Q: What does DFT (r2SCAN) give for the (170) facet of Tc2Mo2Ti3 (space group Cmcm, #63)?
A: The surface formation energy is 2.8 J/m^2.

Task: estimate the r2SCAN+rVV10 result for the (101) facet of Cd2Tl6Br3Cl7 (space group Pm, #6).
Answer: surface formation energy 0.3 J/m^2

Task: estimate the DFT (r2SCAN) result for the (001) surface of Fe2O3 (space group C2/m).
Answer: surface formation energy 0.7 J/m^2
As measured, Fe2O3 (haematite, R-3c) has a mean surface energy of 1.357 J/m² (surface free energy in vacuo).

Task: estimate the DFT (LDA) result for the (11-20) surface of 4H-GaAs (space group P63mc).
Answer: surface formation energy 0.8 J/m^2
Experiment gives GaAs (F-43m) a surface energy of 0.76 J/m² (single crystal, (110) face, double cantilever beam).

Q: What does DFT (r2SCAN) give for the (112) facet of W3Si4 (space group I4/mmm, #139)?
A: The surface formation energy is 2.6 J/m^2.

Q: What does DFT-PBEsol give for the (0001) surface of W2Co3Ge (space group P63/mmc) (no spin)?
A: The surface formation energy is 2.9 J/m^2.

Task: estimate the DFT (r2SCAN) result for the (100) surface of Cu6GeMoS8 (space group F-43m) (another cut) (remark: may be polar).
Answer: surface formation energy 0.9 J/m^2

Task: estimate the DFT (r2SCAN) result for the (211) facet of BeCu3Mg2 (space group P4_332, #212).
Answer: surface formation energy 1.6 J/m^2